compound & case & method & H-N distance at the transition state (a bond that the reaction forms) [Å] & W-N distance at the transition state (a bond that the reaction breaks) [Å] & lower bound on the transition state's imaginary frequency [cm-1] \\
\hline
α-cristobalite SiO2(101) surface with 4.9 single silanol groups/nm² & reaction O-W(NtBu)2(NMe2)* + H → O-W(NtBu)2* + HNMe2 (ligand's removal by a hydrogen atom; following O-H* + W(NtBu)2(NMe2)2 → O-W(NtBu)2(NMe2)* + HNMe2; the grafted W is bonded to one O of the surface), slab area 1.63 nm² per cell & r2SCAN+rVV10 & 1.39 & 2.17 & 1364 \\